First-principles data

## hexagonal BaRh₃Zn₂ (space group P6/mmm, no. 191), (0001) plane strained biaxially by -2.4%
DFT-r2SCAN results
E_strained − E_unstrained: 13.86 meV/atom
mean in-plane stress (negative in compression): -5.344 GPa

## RbAuSe (space group Cmcm), +2% biaxial strain in the (001) plane
PET-OMAD-S+D3(BJ) (machine-learned potential) results
E_strained − E_unstrained: 3.053 meV/atom
mean in-plane stress (negative in compression): 0.809 GPa

## Cu2ZnSnS4 (space group I-4), +0.8% biaxial strain in the (110) plane
DFT-PBEsol results
E_strained − E_unstrained: 0.962 meV/atom
mean in-plane stress (negative in compression): 1.086 GPa

## hexagonal CaIrO₃ (space group P6₃22, no. 182), (0001) plane strained biaxially by +1.5%
CHGNet 0.3.0 (machine-learned potential) results
E_strained − E_unstrained: 1.547 meV/atom
mean in-plane stress (negative in compression): 0.637 GPa

## anatase (TiO₂), (001) plane strained biaxially by -2%
DFT-r2SCAN results
E_strained − E_unstrained: 9.005 meV/atom
mean in-plane stress (negative in compression): -6.077 GPa

## orthorhombic In₇Pb₅ (space group Pmm2, no. 25), (001) plane strained biaxially by +1.5%
DFT-PBEsol results
remark: doubtful
E_strained − E_unstrained: 1.623 meV/atom

## hexagonal Ti₂Sn (space group P6₃/mmc, no. 194), (101̄0) plane strained biaxially by +1.2%
DFT-HSE06 results
E_strained − E_unstrained: 4.084 meV/atom
mean in-plane stress (negative in compression): 2.912 GPa

## monoclinic Ta₄Mo₃ (space group C2/m, no. 12), (001) biaxial strain, ε_∥ = +1%, ε_⊥ = 0
EAM (force field) results
E_strained − E_unstrained: 5.017 meV/atom
mean in-plane stress (negative in compression): 4.649 GPa

## rhombohedral Ga₅Al₂P₃Sb₄ (space group R3m, no. 160), (0001) biaxial strain, ε_∥ = +3%, ε_⊥ = 0
DFT-r2SCAN results
E_strained − E_unstrained: 20.34 meV/atom
mean in-plane stress (negative in compression): 4.118 GPa

## monoclinic Ca₂LaInS₄ (space group P2/m, no. 10), (001) plane strained biaxially by -1.2%
DFT-PBEsol results
E_strained − E_unstrained: 1.705 meV/atom
mean in-plane stress (negative in compression): -0.883 GPa

## BaLaNO (space group R3m), -0.8% biaxial strain in the (0001) plane
MACE-MPA-0 (machine-learned potential) results
E_strained − E_unstrained: 1.399 meV/atom
mean in-plane stress (negative in compression): -1.415 GPa

## chalcopyrite AgAlS2 (space group I-42d), -2% biaxial strain in the (100) plane
DFT-PBEsol results
E_strained − E_unstrained: 3.636 meV/atom
mean in-plane stress (negative in compression): -1.341 GPa

## cubic Si (space group Ia3̄, no. 206), +1.5% [110] uniaxial strain
TM results
E_strained − E_unstrained: 2.031 meV/atom
uniaxial stress σ (positive in tension): 2.442 GPa

## monoclinic Cu₅Ge (space group C2/m, no. 12), (100) plane strained biaxially by -2.4%
MACE-MPA-0 (machine-learned potential) results
E_strained − E_unstrained: 9.117 meV/atom
mean in-plane stress (negative in compression): -4.923 GPa

## hexagonal TiCo₆Ge₆ (space group P6/mmm, no. 191), -2% [112̄0] uniaxial strain
MACE-MPA-0 (machine-learned potential) results
E_strained − E_unstrained: 3.986 meV/atom
uniaxial stress σ (positive in tension): -4.885 GPa

## tetragonal BaTiO₃, +2.4% [110] uniaxial strain
vdW-DF-C09 results
E_strained − E_unstrained: 6.225 meV/atom
uniaxial stress σ (positive in tension): 6.542 GPa

## Pt4NiCu5 (space group P4/mmm), -1% biaxial strain in the (001) plane
DFT-PBEsol results
E_strained − E_unstrained: 1.266 meV/atom
mean in-plane stress (negative in compression): -1.531 GPa

## CuMoFe2Pt4 (space group P4/mmm), +1.5% biaxial strain in the (001) plane
CHGNet 0.3.0 (machine-learned potential) results
E_strained − E_unstrained: 1.384 meV/atom
mean in-plane stress (negative in compression): 0.907 GPa

## orthorhombic Co₂Ge (space group Pnma, no. 62), +1.6% [010] uniaxial strain
PET-OMat-S (machine-learned potential) results
E_strained − E_unstrained: 2.057 meV/atom
uniaxial stress σ (positive in tension): 3.548 GPa

## Pd7Al (space group I4/mmm), -1.6% biaxial strain in the (001) plane
MACE-MPA-0 (machine-learned potential) results
E_strained − E_unstrained: 3.084 meV/atom
mean in-plane stress (negative in compression): -2.155 GPa

## trigonal Fe₂Si (space group P3̄m1, no. 164), (0001) plane strained biaxially by -1%
DFT-PBEsol results
E_strained − E_unstrained: 3.809 meV/atom
mean in-plane stress (negative in compression): -5.721 GPa

## tetragonal Fe₆Cu₃PdNi₂ (space group P4/mmm, no. 123), (001) plane strained biaxially by -0.75%
PET-OMat-S (machine-learned potential) results
E_strained − E_unstrained: 0.848 meV/atom
mean in-plane stress (negative in compression): -1.513 GPa

## orthorhombic CuAg₃Mo₂Te₈ (space group F222, no. 22), (010) biaxial strain, ε_∥ = +2%, ε_⊥ = 0
r2SCAN+rVV10 results
E_strained − E_unstrained: 4.945 meV/atom
mean in-plane stress (negative in compression): 1.276 GPa

## rhombohedral ordered SnS₀.₄Se₀.₄Te₀.₂ (space group R3m, no. 160), (101̄0) biaxial strain, ε_∥ = +1.6%, ε_⊥ = 0
DFT-r2SCAN results
E_strained − E_unstrained: 3.317 meV/atom
mean in-plane stress (negative in compression): 1.164 GPa